First-principles data

Task: estimate the r2SCAN on r2SCAN+rVV10 geometries result for a Ga atom (in C2H6Ga; bonded to 2 C, and to 2 O of the surface) of reacted GaMe3 (split into C2H6Ga (on O) and CH3O (with O from the slab, with no bond to the surface)) on pristine Cu2O(111) (coverage 0.81 × 10¹⁴ cm⁻²) (remark: another termination may be more stable; the surface is metastable, as it has a lower form; includes a rearrangement of the slab; other products may be lower).
Answer: Bader charge of Ga (ground state) 1.47 e, Bader charge of Ga (with the core hole, counting its charge) 1.79 e and adsorbate's gain of Bader electrons with the core hole (which overstates the charge transfer) 0.23

Q: What does r2SCAN on r2SCAN+rVV10 geometries give for a surface Ga atom (bonded to 3 O, and to Cl of the adsorbate; 0.1 Å below the adsorbate-free surface's top heavy atom; one of 2 alike) beside the adsorbed product of the step TiCl4 → TiCl3* + Cl* on bare (010)-oriented β-Ga2O3 surface (coverage 0.73 × 10¹⁴ cm⁻²) (remark: the surface is metastable, as it has a lower form; the product may have lower forms)?
A: The Bader charge of Ga (ground state) is 1.83 e, the Bader charge of Ga (with the core hole, counting its charge) is 2.17 e and the range of the initial-state Ga 2p3/2 shifts over the like atoms (highest less lowest) is 0.37 eV.

Task: estimate the r2SCAN on r2SCAN+rVV10 geometries result for a surface Ga atom (bonded to 3 N, and to Cl of the adsorbate; level with the adsorbate-free surface's top heavy atom; one of 2 alike) beside intact adsorbed HfCl4 on pristine GaN(10-10) (coverage 1.01 × 10¹⁴ cm⁻²).
Answer: Bader charge of Ga (ground state) 1.58 e and Bader charge of Ga (with the core hole, counting its charge) 1.87 e

Task: estimate the r2SCAN on r2SCAN+rVV10 geometries result for a surface Ga atom (bonded to 3 As, and to O of the adsorbate; 0.4 Å below the adsorbate-free surface's top heavy atom) beside intact adsorbed hexafluoroacetylacetone (enol) on bare GaAs(110) (coverage 0.74 per nm²).
Answer: Bader charge of Ga (ground state) 0.99 e and Bader charge of Ga (with the core hole, counting its charge) 1.01 e

Q: What does r2SCAN meta-GGA give for Ga diffusion by exchange with a vacancy in CHf (space group Fm-3m, cubic) (substituting for C, as a complex with a vacant C site)?
A: The Bader charge of Ga (at the transition state) is -0.68 e, the magnetic moment of Ga (at the transition state) is 0 μB, the relaxation volume (at the transition state) is 18.7 Å³, the shortest Ga-C distance (at the transition state) is 2.00 Å and the shortest Ga-Hf distance (at the transition state) is 2.50 Å.

Q: What does r2SCAN on r2SCAN+rVV10 geometries give for a surface Ga atom (bonded to 3 As, and to C of the adsorbate; 0.7 Å below the adsorbate-free surface's top heavy atom) beside intact adsorbed CO on pristine In0.5Ga0.5As(110) (coverage 0.69 × 10¹⁴ cm⁻²) (remark: the alloy is an ordered stand-in)?
A: The Bader charge of Ga (ground state) is 0.75 e and the Bader charge of Ga (with the core hole, counting its charge) is 0.69 e.

Q: What does r2SCAN meta-GGA give for the complex formed by a missing Sb atom and the H interstitial in zinc-blende GaSb (space group F-43m, cubic) (charge 0, atom: Ga with 1 H at 1.57 Å and 3 Sb at 2.64 to 2.66 Å, 1.6 Å from the defect)?
A: The Bader charge of Ga (ground state) is 0.48 e and the change in the Bader charge of Ga (from the perfect crystal) is 0.17 e.